Task: estimate the AM05 result for Ca3Ag3As2P (P-62c) (remark: doubtful: it includes the strain energy of another functional's geometry).
Answer: energy relative to the P-62m order -2.686 meV/atom